- Ra₄YMn₃O₁₂ (R3̄m, no. 166): r2SCAN+U mean Bader basin volume (Ra) 25.2 Å³, mean Bader basin volume (Y) 11.8 Å³, mean Bader basin volume (Mn) 6.6 Å³, mean Bader basin volume (O) 13.0 Å³
- MgPtAu (Cmcm, no. 63): DFT (r2SCAN) mean Bader basin volume (Mg) 5.4 Å³, mean Bader basin volume (Pt) 20.2 Å³, mean Bader basin volume (Au) 23.7 Å³
- Ca₃Co₄O₉ (P1, no. 1): r2SCAN+U mean Bader basin volume (Ca) 12.2 Å³, mean Bader basin volume (Co) 9.7 Å³, mean Bader basin volume (O) 15.0 Å³
- Y₂Zn₁₆In (R3m, no. 160): DFT (r2SCAN) mean Bader basin volume (Y) 16.5 Å³, mean Bader basin volume (Zn) 15.5 Å³, mean Bader basin volume (In) 20.6 Å³
- Y₄NiGa (P2₁/m, no. 11): DFT (r2SCAN) mean Bader basin volume (Y) 21.4 Å³, mean Bader basin volume (Ni) 33.4 Å³, mean Bader basin volume (Ga) 38.2 Å³
- Ca₂Y₄Sb₃N₂ (I4/mmm, no. 139): r2SCAN+rVV10 mean Bader basin volume (Ca) 15.1 Å³, mean Bader basin volume (Y) 15.7 Å³, mean Bader basin volume (Sb) 47.6 Å³, mean Bader basin volume (N) 18.4 Å³
- (NH₄)₂Mn(SO₄)F₃ (P2₁/c, no. 14): r2SCAN+U+rVV10 mean Bader basin volume (N) 15.9 Å³, mean Bader basin volume (H) 2.6 Å³, mean Bader basin volume (Mn) 7.6 Å³, mean Bader basin volume (S) 3.5 Å³, mean Bader basin volume (O) 16.4 Å³, mean Bader basin volume (F) 15.4 Å³
- Y₃As₂P (Fddd, no. 70): DFT (r2SCAN) mean Bader basin volume (Y) 15.4 Å³, mean Bader basin volume (As) 33.3 Å³, mean Bader basin volume (P) 31.8 Å³
- ZrRhPtZn (I4̄m2, no. 119): DFT (r2SCAN) mean Bader basin volume (Zr) 12.1 Å³, mean Bader basin volume (Rh) 18.0 Å³, mean Bader basin volume (Pt) 20.8 Å³, mean Bader basin volume (Zn) 12.2 Å³
- ScAl₂B₂₈ (P1, no. 1): DFT (r2SCAN) mean Bader basin volume (Sc) 10.2 Å³, mean Bader basin volume (Al) 5.1 Å³, mean Bader basin volume (B) 8.0 Å³
- calcite CaCO₃: DFT (r2SCAN) mean Bader basin volume (Ca) 12.0 Å³, mean Bader basin volume (C) 3.2 Å³, mean Bader basin volume (O) 15.4 Å³
- C₉H₃Cl₃O₃ (P2₁2₁2₁, no. 19): r2SCAN+rVV10 mean Bader basin volume (C) 8.9 Å³, mean Bader basin volume (H) 5.6 Å³, mean Bader basin volume (O) 18.1 Å³, mean Bader basin volume (Cl) 30.1 Å³
- TiV2Al3 (Cmmm): DFT (r2SCAN) mean Bader basin volume (Ti) 12.1 Å³, mean Bader basin volume (V) 14.3 Å³, mean Bader basin volume (Al) 16.8 Å³
- ZrI₂Br (Ama2, no. 40): r2SCAN+rVV10 mean Bader basin volume (Zr) 14.8 Å³, mean Bader basin volume (I) 45.8 Å³, mean Bader basin volume (Br) 37.3 Å³
- Sr2Cu3ZnSn4 (P-4m2): DFT (r2SCAN) mean Bader basin volume (Sr) 19.6 Å³, mean Bader basin volume (Cu) 18.7 Å³, mean Bader basin volume (Zn) 18.4 Å³, mean Bader basin volume (Sn) 27.8 Å³
- V₃FeRu₄ (R3̄m, no. 166): DFT (r2SCAN) mean Bader basin volume (V) 9.1 Å³, mean Bader basin volume (Fe) 10.6 Å³, mean Bader basin volume (Ru) 17.1 Å³